Calculated properties

* gas-phase ion-pair formation e⁻ + BMe2(PH3) → BMe2⁻ + PH3⁺ + e⁻: B2GP-PLYP-D3(BJ)//ωB97X-D3(BJ) (remark: not checked against measurements) thermochemical threshold energy at 0 K 10.62 eV
* amorphous phase of In-Ga-Zn-O with 1:1:2 cation stoichiometry, O atom (bonded to 1 In, 1 Ga and 1 Zn at 1.82 to 2.19 Å), pristine, quenched model 5: LAK on r2SCAN geometries (remark: such values missed their lab check; a learned potential made the glass) quadrupole coupling C_Q of ¹⁷O 4.37 MHz